crystal, system, method, remark, mean phonon-defect scattering rate at 2 THz (mass perturbation only) [ns⁻¹], mean phonon-defect scattering rate at 3 THz (mass perturbation only) [ns⁻¹], mean phonon-defect scattering rate at 4 THz (mass perturbation only) [ns⁻¹], mean phonon-defect scattering rate at 6 THz (mass perturbation only) [ns⁻¹], mean phonon-defect scattering rate at 8 THz (mass perturbation only) [ns⁻¹], mean phonon-defect scattering rate at 12 THz (mass perturbation only) [ns⁻¹]
beta-SiC, "Sn-for-C substitution, charge state +3, 3 unpaired electrons, free-carrier scattering neglected, defect concentration 1 × 10²⁰ cm⁻³", r²SCAN + T-matrix and Boltzmann transport, this method missed its lab check on dopants that give free carriers; leaves out scattering by the defect's spin or reorientation, 1.2, 10, 79, 300, 83, 73